Calculated properties

optB88-vdW predicts that tetragonal NbZn6Sn [P4/mmm, #123] (on the lattice of NbPd6Sn) has an electronic DOS in a window of about ±0.2 eV centered on the Fermi energy of 0.386 states/eV per atom.